{"compound": "(CH3)3CNH2 adsorbed on CO-precovered Mo(110) with 10.7 CO per nm²", "system": "A = 1.12 nm²", "method": "r2SCAN+rVV10//rev-vdW-DF2", "remark": "the same calculation in rev-vdW-DF2 missed its lab check on clean surfaces", "energy of adsorption (negative = exothermic) [eV]": -0.40}
{"compound": "C2H6 adsorbed on a free monolayer of WS2", "system": "coverage 0.72 per nm², intact", "method": "r2SCAN+rVV10", "remark": "not checked against measurements", "adsorption energy, defined as E(adsorbate/surface) − E(surface) − E(free adsorbate) [eV]": -0.19}
{"compound": "HCOOH on clean monoclinic HfO2(001)", "system": "non-dissociative adsorption, θ = 0.95 nm⁻²", "method": "RPBE-D3//r2SCAN+rVV10", "remark": "the surface is metastable, as it has a lower form; at best metastable, as a reacted form is lower in r2SCAN+rVV10; a bond of the surface opens", "adsorption energy, defined as E(adsorbate/surface) − E(surface) − E(free adsorbate) [eV]": -1.86}
{"compound": "SiH2I2 adsorbed on (100)-oriented, Co/Si-terminated CoSi after predeposition of 20.5 Co atoms per nm²", "system": "A = 1.17 nm²", "method": "rev-vdW-DF2", "remark": "this method missed its lab check on clean surfaces; an adsorbed state may be short-lived; it may split as it lands", "energy of adsorption (negative = exothermic) [eV]": -1.47}
{"compound": "Pt(MeCp)Me3 adsorbed on hydroxylated bixbyite In2O3(111), with 3.4 bridging OH per nm²", "system": "coverage 0.56 per nm², intact", "method": "HSE06-D3//r2SCAN+rVV10", "remark": "not checked against measurements", "adsorption energy, defined as E(adsorbate/surface) − E(surface) − E(free adsorbate) [eV]": -1.09}
{"compound": "Al/Ru-terminated RuAl(110) with adsorbed HCN", "method": "rev-vdW-DF2", "remark": "this method missed its lab check", "energy of adsorption (negative = exothermic) [eV]": -2.29, "ΔE_f (vs. CH4(g), NH3(g), H2(g)) [eV]": 0.92}
{"compound": "Hf(NEtMe)4 adsorbed on bare Si0.5Ge0.5(100), with buckled dimers (p(2×2))", "system": "non-dissociative adsorption, θ = 0.41 nm⁻²", "method": "ωB97M-V//r2SCAN+rVV10", "remark": "the same calculation in r2SCAN+rVV10 missed its lab check; one random arrangement of the alloy", "adsorption energy, defined as E(adsorbate/surface) − E(surface) − E(free adsorbate) [eV]": -4.32}
{"compound": "IrCl3 adsorbed on Si-terminated IrSi(011) (axes b < a < c) precovered with 7.6 CH3 per nm²", "system": "A = 1.57 nm²", "method": "rev-vdW-DF2", "remark": "this method missed its lab check on clean surfaces; the layer rearranges into a higher form than its reference, and a lower one may exist; it may split as it lands", "energy of adsorption (negative = exothermic) [eV]": -2.45}
{"compound": "SiMeCl3 adsorbed on bare monoclinic ZrO2(-111)", "system": "coverage 0.75 per nm², intact", "method": "ωB97M-V//r2SCAN+rVV10", "remark": "not checked against measurements; at best metastable, as a reacted form is lower in r2SCAN+rVV10", "adsorption energy, defined as E(adsorbate/surface) − E(surface) − E(free adsorbate) [eV]": -1.60}
{"compound": "CO2(ads) on Rh(100)", "method": "optB88-vdW//rev-vdW-DF2", "remark": "the same calculation in rev-vdW-DF2 missed its lab check", "energy of adsorption (negative = exothermic) [eV]": -0.40, "ΔE_f (vs. H2O(g), CH4(g), H2(g)) [eV]": 1.47}
{"compound": "AlCl3(ads) on (Al,Sc)-terminated Al3Sc(111) with N(CH3)2(ads) already present at 4.3 nm⁻²", "system": "A = 1.16 nm²", "method": "r2SCAN+rVV10//rev-vdW-DF2", "remark": "the same calculation in rev-vdW-DF2 missed its lab check on clean surfaces; the layer rearranges into a higher form than its reference, and a lower one may exist", "energy of adsorption (negative = exothermic) [eV]": -1.41}
{"compound": "H2 adsorbed on Ru(0001) precovered with 9.8 NH per nm²", "system": "1.02 nm² cell", "method": "optB88-vdW//rev-vdW-DF2", "remark": "the same calculation in rev-vdW-DF2 missed its lab check on clean surfaces", "energy of adsorption (negative = exothermic) [eV]": -0.12}
{"compound": "H2O(ad) on an Ir(211) slab preloaded with 1.6 C5H4Et groups per nm²", "system": "A = 1.82 nm²", "method": "r2SCAN+rVV10//rev-vdW-DF2", "remark": "the same calculation in rev-vdW-DF2 missed its lab check on clean surfaces", "energy of adsorption (negative = exothermic) [eV]": -0.79}
{"compound": "SiH2I2 on anatase TiO2(101) after fluorination to 5.2 terminal and 5.2 bridging F per nm²", "system": "non-dissociative adsorption, θ = 0.86 nm⁻²", "method": "rev-vdW-DF2//r2SCAN+rVV10", "remark": "not checked against measurements; at best metastable, as a reacted form is lower in r2SCAN+rVV10", "adsorption energy, defined as E(adsorbate/surface) − E(surface) − E(free adsorbate) [eV]": -0.34}
{"compound": "Ni(CH2CHCH2)2(ads) on (Al,Ni)-terminated NiAl(110) with CH3(ads) already present at 6.4 nm⁻²", "system": "A = 0.94 nm²", "method": "r2SCAN+rVV10//rev-vdW-DF2", "remark": "the same calculation in rev-vdW-DF2 missed its lab check on clean surfaces", "energy of adsorption (negative = exothermic) [eV]": -0.61}
{"compound": "HCl adsorbed at 3.8 SiCl nm⁻² precoverage on the Ni-terminated δ-Ni2Si(100) surface (axes b<a<c)", "system": "A = 1.05 nm²", "method": "RPBE//rev-vdW-DF2", "remark": "the same calculation in rev-vdW-DF2 missed its lab check on clean surfaces", "energy of adsorption (negative = exothermic) [eV]": -0.26}
{"compound": "EtOH adsorbed on GaN(10-10), with one NH2 on each top Ga and one H on each top N", "system": "coverage 1.01 per nm², intact", "method": "ωB97M-V//r2SCAN+rVV10", "remark": "not checked against measurements", "adsorption energy, defined as E(adsorbate/surface) − E(surface) − E(free adsorbate) [eV]": -0.64}
{"compound": "F_ad on the Si-terminated TaSi2(10-12) slab already carrying 3.9 Cl adatoms per nm²", "system": "A = 1.53 nm²", "method": "RPBE//rev-vdW-DF2", "remark": "the same calculation in rev-vdW-DF2 missed its lab check on clean surfaces", "energy of adsorption (negative = exothermic) [eV]": -4.72, "ΔΔE_ads vs. clean surface (positive = weaker binding) [eV]": -0.02}
{"compound": "TaCl5/monolayer WSe2, freestanding", "system": "non-dissociative adsorption, θ = 0.66 nm⁻²", "method": "ωB97M-V//r2SCAN+rVV10", "remark": "not checked against measurements", "adsorption energy, defined as E(adsorbate/surface) − E(surface) − E(free adsorbate) [eV]": -0.60}
{"compound": "I on NiSi2(111), Si-terminated and precovered with 6.9 I adatoms/nm²", "system": "A = 1.15 nm²", "method": "r2SCAN+rVV10//rev-vdW-DF2", "remark": "the same calculation in rev-vdW-DF2 missed its lab check on clean surfaces", "energy of adsorption (negative = exothermic) [eV]": -2.12, "ΔΔE_ads vs. clean surface (positive = weaker binding) [eV]": 0.46}
{"compound": "SiH3N(CH3)2 adsorbed on Si-terminated tetragonal MoSi2(112) precovered with 6.5 Br per nm²", "system": "1.24 nm² cell", "method": "optB88-vdW//rev-vdW-DF2", "remark": "the same calculation in rev-vdW-DF2 missed its lab check on clean surfaces; the surface itself rearranges; the layer rearranges into a higher form than its reference, and a lower one may exist; the layer has a lower arrangement that the search missed", "energy of adsorption (negative = exothermic) [eV]": -0.53, "ΔΔE_ads vs. clean surface (positive = weaker binding) [eV]": 0.78}
{"compound": "Al(acac)Cl2 adsorbed on Al/Cu-terminated θ-CuAl2(101)", "system": "acac: acetylacetonate", "method": "r2SCAN+rVV10//rev-vdW-DF2", "remark": "the same calculation in rev-vdW-DF2 missed its lab check; some starts fell apart, so it may be short-lived", "energy of adsorption (negative = exothermic) [eV]": -1.22, "formation energy with Al(s), CH4(g), H2O(g), HCl(g) and H2(g) as reference species [eV]": 0.34}
{"compound": "CoH(PF3)4 adsorbate on Si-terminated CoSi2(111) bearing 6.1 Co atoms nm⁻²", "system": "A = 1.49 nm²", "method": "optB88-vdW//rev-vdW-DF2", "remark": "the same calculation in rev-vdW-DF2 missed its lab check on clean surfaces; an adsorbed state may be short-lived", "energy of adsorption (negative = exothermic) [eV]": -1.23}
{"compound": "N2H4 on the bare (110) surface of rutile SnO2", "system": "non-dissociative adsorption, θ = 0.78 nm⁻²", "method": "ωB97M-V//r2SCAN+rVV10", "remark": "depends on the slab's thickness", "adsorption energy, defined as E(adsorbate/surface) − E(surface) − E(free adsorbate) [eV]": -2.55}
{"compound": "Al(C2H5)2(acac) on the Al-terminated Ni2Al3(10-11) slab", "system": "acac: acetylacetonate", "method": "rev-vdW-DF2", "remark": "this method missed its lab check", "energy of adsorption (negative = exothermic) [eV]": -2.77, "formation energy taking Al(s), CH4(g), H2O(g) and H2(g) as the reference states [eV]": 3.47}
{"compound": "CF4 adsorbed on bare Ti(0001)", "system": "coverage 0.84 per nm², intact", "method": "r2SCAN+rVV10", "remark": "this method missed its lab check; the program warned about an electronic state; the slab's magnetism is unchecked; the slab's magnetism is probably much exaggerated", "adsorption energy, defined as E(adsorbate/surface) − E(surface) − E(free adsorbate) [eV]": -0.16}
{"compound": "Si(OEt)4 adsorbed on hydroxylated β-Ga2O3(010), with 5.8 terminal OH and 5.8 bridging OH per nm²", "system": "coverage 0.73 per nm², intact", "method": "rev-vdW-DF2//r2SCAN+rVV10", "remark": "not checked against measurements", "adsorption energy, defined as E(adsorbate/surface) − E(surface) − E(free adsorbate) [eV]": -0.91}
{"compound": "WO2F2* on Si-terminated tetragonal WSi2(112) with O* preadsorbed at 4.8 nm⁻²", "system": "A = 1.24 nm²", "method": "RPBE//rev-vdW-DF2", "remark": "the same calculation in rev-vdW-DF2 missed its lab check on clean surfaces; the surface itself rearranges", "energy of adsorption (negative = exothermic) [eV]": -1.85, "ΔΔE_ads vs. clean surface (positive = weaker binding) [eV]": -0.05}
{"compound": "CH4(ads) on clean Nb(110)", "system": "non-dissociative adsorption, θ = 0.81 nm⁻²", "method": "r2SCAN+rVV10", "remark": "this method missed its lab check", "adsorption energy, defined as E(adsorbate/surface) − E(surface) − E(free adsorbate) [eV]": -0.14}
{"compound": "W(CO)6 adsorbed on bare hexagonal La2O3(0001)", "system": "coverage 0.83 per nm², intact", "method": "r2SCAN+rVV10", "remark": "not checked against measurements", "adsorption energy, defined as E(adsorbate/surface) − E(surface) − E(free adsorbate) [eV]": -1.18}
{"compound": "SiMe3(NMe2) adsorbed on Ge(111), with one H on each top Ge atom", "system": "non-dissociative adsorption, θ = 0.80 nm⁻²", "method": "RPBE-D3//r2SCAN+rVV10", "remark": "not checked against measurements", "adsorption energy, defined as E(adsorbate/surface) − E(surface) − E(free adsorbate) [eV]": -0.42}
{"compound": "PH3 adsorbed on Si(111), with one F on each top Si atom", "system": "coverage 0.87 per nm², intact", "method": "HSE06-D3//r2SCAN+rVV10", "remark": "not checked against measurements; an idealized termination", "adsorption energy, defined as E(adsorbate/surface) − E(surface) − E(free adsorbate) [eV]": -0.23}